Calculated properties

According to HSE06 on r2SCAN geometries, an O atom (bonded to 2 Ga and 2 Zn; 3.33 Å from the defect) at interstitial H (charge +1; as a hydroxyl; nearest metals Ga at 2.4 Å, Zn at 2.7 Å, Zn at 2.9 Å, Zn at 2.9 Å and Ga at 3.1 Å) in a-InGaZnO4 (low density, 5.24 g/cc) (remark: such values missed their lab check; a learned potential made the glass) has a C_Q (e²qQ/h) of ¹⁷O of 4.47 MHz.

According to r2SCAN+rVV10, the reaction O-H* + Si(OH)(OtBu)3 → O-Si(OH)(OtBu)2* + tBuOH (Si(OH)(OtBu)3 = tris(tert-butoxy)(hydroxy)silane) on methylated a-SiO2 (SiOCH model) with 2.8 Si-CH3 and 1.4 OH per nm² (lateral cell area: 1.45 nm²) (remark: one patch of a glass that a learned potential made; the slab may have a lower form) has a dTS(H–O) of the bond formed in the reaction of 1.06 Å, a dTS(Si–O) of the bond formed in the reaction of 2.14 Å, a dTS(O–H) of the bond cleaved in the reaction of 1.41 Å, a dTS(Si–O) of the bond cleaved in the reaction of 1.78 Å, a lower bound on the imaginary frequency of the transition state of 212 cm-1 and a ΔE_ZPE of the transition state with respect to the isolated reactants of 0.02 eV.